diffusion of the pair of substitutional Al and a vacancy on Ti sites along the (011) twin boundary in C54 TiSi2, with a the shortest axis and c the longest by GGA-PBEsol (remark: not checked against measurements) -> Em along [01-1] 2.96 eV